DFT results

[transition-state theory on r²SCAN+rVV10] bare Co(0001), reaction [C5H14NSi]* + CoCp(CO)2 → C5H5* + [C5H14NSi]Co(CO)2* (CoCp(CO)2 = dicarbonyl(cyclopentadienyl)cobalt) at a full inhibitor layer of (dimethylamino)trimethylsilane (bound by SiMe3(NMe2) → SiC5H14N* + ½ H2; 2.0 per nm²), less one molecule per cell,, 1.47 nm² cell, gas at 10 Pa (remark: not checked against measurements; from a constrained structure, not a true saddle; with estimated vibrations): log10 of the prefactor of the reaction from the adsorbed state in s⁻¹ (250 °C) = 13.1, log10 of the rate constant of the reaction from the adsorbed state in s⁻¹ (250 °C) = -11.4
[rev-vdW-DF2//r²SCAN+rVV10] clean (0001) surface of ruthenium, reaction Ru(tmm)(CO)3 → Ru(tmm)(CO)2* + CO* (Ru(tmm)(CO)3 = tricarbonyl(trimethylenemethane)ruthenium) at a full inhibitor layer of (dimethylamino)dimethyl(octyl)silane (bound by SiMe2(nOct)(NMe2) → SiC12H28N* + ½ H2; 1.9 per nm²), less one molecule per cell,, 1.57 nm² periodic slab model (remark: not checked against measurements; from a constrained structure, not a true saddle; the reference layer relaxed to a lower form; the top may be a constrained point on the way into the layer): transition-state energy (relative to the separated reactants) = -0.10 eV, shift of the transition-state energy by the inhibitor (inhibited less uninhibited surface, each at its best site) = 3.23 eV
[r²SCAN+rVV10] amorphous SiO2 with 4.1 OH/nm², reaction O-H* + Cu(hfac)2 → O-Cu(hfac)* + Hhfac (Cu(hfac)2 = bis(hexafluoroacetylacetonato)copper), 2.90 nm² periodic slab model (remark: not checked against measurements; one patch of a glass that a learned potential made; the slab has a lower form): reaction energy (from the separated reactants to the adsorbed products) = -0.44 eV, reaction energy (from the separated reactants to the separated products) = 0.22 eV, desorption energy of the gaseous product = 0.66 eV
[optB88-vdW//r²SCAN+rVV10] hydroxylated monoclinic ZrO2(-111) facet bearing 4.5 bridging OH groups per square nanometer, reaction Ru(tmm)(CO)3 → Ru(tmm)(CO)2* + CO (Ru(tmm)(CO)3 = tricarbonyl(trimethylenemethane)ruthenium) at a full inhibitor layer of ethanol (bound by EtOH + OH* → C2H5O* + H2O; 4.5 per nm²), 1.33 nm² periodic slab model (remark: not checked against measurements; other bonds change too): reaction energy (from the separated reactants to the adsorbed products) = 2.41 eV, reaction energy (from the separated reactants to the separated products) = 1.58 eV
[transition-state theory on optB88-vdW//r²SCAN+rVV10] clean (111) surface of copper, reaction [C4H9S]* + AlH3(NMe3) → H* + [C4H9S]AlH2(NMe3) (AlH3(NMe3) = trihydrido(trimethylamine)aluminium) at a full inhibitor layer of butanethiol (bound by BuSH → C4H9S* + ½ H2; 6.1 per nm²), less one molecule per cell,, supercell area 1.48 nm², p_gas = 10 Pa (remark: not checked against measurements; from a constrained structure, not a true saddle; the top may be a constrained point on the way into the layer; with estimated vibrations): Arrhenius activation energy of the reaction from the adsorbed state (250 °C) = 0.44 eV, log10 of the rate constant of the reaction from the adsorbed state in s⁻¹ (250 °C) = 7.9, log10 of the reverse rate constant in s⁻¹ (250 °C) = 4.7, log10 of the reaction probability per collision (250 °C) = -5.0
[r²SCAN+rVV10] amorphous WO3 with 4.1 OH/nm² (model of the native oxide on W), bis(ethylcyclopentadienyl)ruthenium adsorbed on a full inhibitor layer of 3-hexyne (bound by hexyne + H* → C6H11*; 2.7 per nm²), 1.46 nm² periodic slab model (remark: one patch of a glass that a learned potential made): shortest distance from the molecule's H to the surface's O = 2.52 Å, height of the precursor's Ru above the undisturbed layer's top heavy atom = 1.3 Å, net Bader charge of the adsorbed molecule = 0.02 e
[transition-state theory on optB88-vdW//r²SCAN+rVV10] amorphous MoO3 with 4.1 × 10¹⁴ OH/cm² (model of Mo native oxide), MoO2Cl2 adsorbed on a full inhibitor layer of bis(dimethylamino)dimethylsilane (bound by SiMe2(NMe2)2 + H* → SiC4H12N* + C2H7N; 2.0 per nm²), less one molecule per cell,, 1.46 nm² periodic slab model (remark: not checked against measurements; one patch of a glass that a learned potential made; with estimated vibrations): Arrhenius activation energy of molecular desorption (400 °C) = 0.70 eV, log10 of the rate constant of molecular desorption in s⁻¹ (250 °C) = 9.7, log10 of the rate constant of molecular desorption in s⁻¹ (400 °C) = 11.2, log10 of the rate constant of molecular desorption in s⁻¹ (550 °C) = 12.1
[transition-state theory on HSE06-D3(BJ)//r²SCAN+rVV10] amorphous Al2O3 with 7.2 OH/nm², WCl5 adsorbed on a full inhibitor layer of bis(dimethylamino)dimethylsilane (bound by SiMe2(NMe2)2 + H* → SiC4H12N* + C2H7N; 1.8 per nm²), supercell area 1.11 nm², p_gas = 10 Pa (remark: not checked against measurements; it binds more strongly between the inhibitors; one patch of a glass that a learned potential made; rates may be too high at low temperature; the slab has a lower form; with estimated vibrations): log10 of the equilibrium fractional coverage by the intact molecule, ignoring reactions (400 °C) = -6.8
[transition-state theory on optB88-vdW//r²SCAN+rVV10] amorphous HfO2 with 6.7 OH/nm², reaction C5H9O2* + H2O → tBuCOOH + OH* at a full inhibitor layer of pivalic acid (bound by tBuCOOH + OH* → C5H9O2* + H2O; 3.3 per nm²), supercell area 1.19 nm², p_gas = 10 Pa (remark: r2SCAN+rVV10 missed its lab check on layers' densities and losses; a higher saddle may lie on the way; includes a rearrangement of the surface; one patch of a glass that a learned potential made): Arrhenius activation energy of the reaction from the adsorbed state (250 °C) = 0.95 eV, log10 of the rate constant of the reaction from the adsorbed state in s⁻¹ (250 °C) = 3.4
[rev-vdW-DF2//r²SCAN+rVV10] bare Pt(111), reaction MoCl5 → MoCl4* + Cl* at a full inhibitor layer of butylphosphonic acid (bound by BuPO3H2 → PC4H10O3* + ½ H2; 4.8 per nm²), less one molecule per cell,, 1.67 nm² cell (remark: not checked against measurements; the reference layer relaxed to a lower form): transition-state energy (relative to the separated reactants) = -0.70 eV, activation barrier (from the adsorbed state) = 0.62 eV, shift of the transition-state energy by the inhibitor (inhibited less uninhibited surface, each at its best site) = 1.66 eV, reaction energy (from the separated reactants to the adsorbed products) = -1.48 eV
[r²SCAN+rVV10] bare TiN(100) slab, reaction [CH3O]* + Mo(CO)6 → [CH3O]Mo(CO)5* + CO at a full inhibitor layer of trimethoxy(phenyl)silane (bound by SiPh(OMe)3 → SiC8H11O2* + CH3O*; 1.1 per nm²), 1.78 nm² periodic slab model (remark: not checked against measurements): reaction energy (from the separated reactants to the adsorbed products) = 0.36 eV
[r²SCAN+rVV10] bare TiSi2 (C54) (001), reaction [C2H5O]* + Hf(NMe2)4 → NMe2* + [C2H5O]Hf(NMe2)3 (Hf(NMe2)4 = tetrakis(dimethylamido)hafnium) at a full inhibitor layer of ethanol (bound by EtOH → C2H5O* + H*; 5.1 per nm²), 1.57 nm² periodic slab model (remark: not checked against measurements; a surface atom is drawn up, over an unknown barrier; the slab has a lower form): reaction energy (from the separated reactants to the separated products) = 0.13 eV